Computed values

Ca4As2ClI in R-3m; DFT-r2SCAN; formation energy -1.82 eV per atom